Simulation summary

Q: What does r2SCAN+rVV10 give for Mg-doped monoclinic HfO2 (P21/c) with Mg on 3.12% of cation sites and charge-compensating vacancies on 1.56% of O sites (clamped to the polar phase's (001) plane at +1% biaxial strain, in its own lowest orientation, one quasi-random Hf31MgO63 cell) (remark: not checked against measurements)?
A: The total energy difference with respect to the Pca2_1 ferroelectric film is -43.1 meV per formula unit.

Task: estimate the HSE06 on r2SCAN+rVV10 geometries result for the nonpolar orthorhombic Pbcn polymorph of HfO2 at an Ba cation fraction of 3.12% and a compensating O-vacancy site fraction of 1.56% (clamped to the polar phase's (001) plane at -1% biaxial strain, in its own lowest orientation, one quasi-random Hf31BaO63 cell) (remark: not checked against measurements).
Answer: total energy difference with respect to the Pca2_1 ferroelectric film -5.3 meV per formula unit

Task: estimate the r2SCAN result for the orthorhombic antipolar polymorph of HfO2 with Pbca symmetry (clamped to the polar phase's (101) plane at -2% biaxial strain, in its own lowest orientation) (remark: not checked against measurements).
Answer: total energy difference with respect to the Pca2_1 ferroelectric film -25.4 meV per formula unit

Q: What does PBEsol give for the orthorhombic antipolar polymorph of ZrO2 with Pbca symmetry (clamped to the polar phase's (111) plane at -1% biaxial strain, in its own lowest orientation) (remark: not checked against measurements)?
A: The total energy difference with respect to the Pca2_1 ferroelectric film is -14.0 meV per formula unit.

Q: What does r2SCAN+rVV10 give for orthorhombic antipolar ZrO2 (space group No. 61, Pbca) containing magnesium on 3.12% of its cation sites and charge-balancing oxygen vacancies on 1.56% of its O sites (clamped to the polar phase's (001) plane at -2% biaxial strain, in its own lowest orientation, one quasi-random Zr31MgO63 cell) (remark: not checked against measurements)?
A: The total energy difference with respect to the Pca2_1 ferroelectric film is -41.4 meV per formula unit.

Q: What does PBEsol give for Ce-substituted Pbca HfO2 (antipolar orthorhombic), Ce/(all cations) = 6.25% (clamped to the polar phase's (111) plane at +3% biaxial strain, in its own lowest orientation, one quasi-random Hf30Ce2O64 cell) (remark: not checked against measurements)?
A: The total energy difference with respect to the Pca2_1 ferroelectric film is -2.3 meV per formula unit.

Q: What does HSE06 on r2SCAN+rVV10 geometries give for monoclinic (P21/c) Hf0.5Zr0.5O2 (clamped to the polar phase's (111) plane at +2% biaxial strain, in its own lowest orientation, one quasi-random Hf16Zr16O64 cell) (remark: not checked against measurements)?
A: The total energy difference with respect to the Pca2_1 ferroelectric film is -10.6 meV per formula unit.

Task: estimate the r2SCAN result for polar orthorhombic (Pca21) Hf0.5Zr0.5O2 with Ge on 6.25% of the cation sites (clamped to the polar phase's (001) plane at +1% biaxial strain, in its own lowest orientation, one quasi-random Hf15Zr15Ge2O64 cell) (remark: not checked against measurements).
Answer: total energy difference with respect to the Pca2_1 ferroelectric film -4.9 meV per formula unit

Q: What does LDA give for t-phase Hf0.5Zr0.5O2 (P42/nmc) with 6.25% La (cation-site basis) and 1.56% compensating O vacancies (O-site basis) (clamped to the polar phase's (001) plane at -3% biaxial strain, in its own lowest orientation, one quasi-random Hf15Zr15La2O63 cell) (remark: the same calculation in r2SCAN+rVV10 missed its lab check; the tetragonal cell is distorted, and is tetragonal only on average)?
A: The total energy difference with respect to the Pca2_1 ferroelectric film is -18.3 meV per formula unit.

Task: estimate the r2SCAN result for Sc-doped monoclinic Hf0.5Zr0.5O2 (P21/c) with Sc on 6.25% of cation sites and charge-compensating vacancies on 1.56% of O sites (clamped to the polar phase's (001) plane at 0% biaxial strain, in its own lowest orientation, one quasi-random Hf15Zr15Sc2O63 cell) (remark: not checked against measurements).
Answer: total energy difference with respect to the Pca2_1 ferroelectric film -46.5 meV per formula unit

Task: estimate the r2SCAN result for Ti-doped m-Hf0.5Zr0.5O2 (P21/c), 6.25 cat% Ti (clamped to the polar phase's (111) plane at -1% biaxial strain, in its own lowest orientation, one quasi-random Hf15Zr15Ti2O64 cell) (remark: not checked against measurements; the monoclinic phase is strongly distorted).
Answer: total energy difference with respect to the Pca2_1 ferroelectric film -4.4 meV per formula unit

Task: estimate the r2SCAN result for Mg-doped monoclinic Hf0.5Zr0.5O2 (P21/c) with Mg on 3.12% of cation sites and charge-compensating vacancies on 1.56% of O sites (clamped to the polar phase's (111) plane at +3% biaxial strain, in its own lowest orientation, one quasi-random Zr16Hf15MgO63 cell) (remark: not checked against measurements).
Answer: total energy difference with respect to the Pca2_1 ferroelectric film -49.9 meV per formula unit